First-principles data

TiWO₃ (C2/m), (100) face, film thickness 10.4 Å by LDA+U -> electron work function 4.5 eV
Fe₂Co₃, (0001)-oriented film, roughly 8 Å in thickness, corresponding to a {111} face of the cubic parent by PBEsol+SOC -> electron work function 4.4 eV
Ag₂ZnSiTe₄ (Fmm2) by GGA-PBEsol -> mean atomic volume 29 A^3/atom
SnGe₂Si₂ (P-1), Al_Sn defect, 1/6 substitution by r²SCAN -> cell length a 4.039 angstrom, unit cell dimension b 5.734 angstrom, unit-cell edge length c 10.71 angstrom, ⟨d_NN⟩ (dopant site, 4-fold coordination) 2.495 angstrom, volume change per atom -1.217 %
Mo4S2Se3Te3 (P1), Cl substituting for Te (site 3 of 3), 1 in 6 by r²SCAN+D3(BJ)+SOC (remark: doubtful: it includes the strain energy of another functional's geometry) -> energy of substitution 0.0 eV
BaTl2Cr2O8 (R-3m), neutral Ba interstitial, 26-atom cell by r²SCAN -> total spin magnetic moment of the cell 2 μB, maximum atom-resolved spin moment 0.799 μB
Rh₃Pd (I4/mmm), (100) face, film thickness 3.8 Å by r²SCAN+rVV10 -> electron work function 5.2 eV
LiCuRuBr₆ (R3) by B3LYP -> magnetic moment 0.2 μ_B/atom
Ti3Co (Imm2), (100) surface, 5.7 Å film by GGA-PBEsol -> N(E) within ~0.2 eV of E_F 1.387 states/eV per atom
MgTiIrPt (I-4m2), Ni_Pt defect, 1/8 substitution by r²SCAN+rVV10 (remark: doubtful: the average over energy may be far from the value at the Fermi level itself, and can even change the other way) -> N(E) within ~0.4 eV of E_F 0.344 states/eV per atom
ZrIrSi, (100)-oriented film, thickness ≈ 13 Å by MS-B86bl -> calculated band gap 0.0 eV
Zr₂TiNbN₄ (P-6m2) by BEEF-vdW -> N(E) within ~0.2 eV of E_F 0.431 states/eV per atom